With r²SCAN+U, we obtain for Rb2KMn2F7 (space group I4/mmm) an electron density-of-states effective mass of 0.51 m0, a NC (300 K) of 9.3e+18 per cm³, a separation between the lowest conduction band and the next one of the same spin of 1.37 eV, an effective mass of holes of 41 m0, an effective hole mass for density of states calculations of 29 m0 and an effective density of states at the valence band edge at 300 K of 3.8e+21 per cm³.